rev-vdW-DF2 predicts that the reaction Ti(CH3)CpCl2* → TiCpCl2* + CH3* on Al-terminated Al3Ti(110) has a d(Ti–C) at the transition state for the bond being cleaved of 3.97 Å, a rigid-slab imaginary frequency at the first-order saddle point, given as a positive number of 84 cm⁻¹, a net Bader charge of the adsorbate at the transition state of -1.97 e and an E_ZPE(TS) − E_ZPE(IS) of -0.06 eV.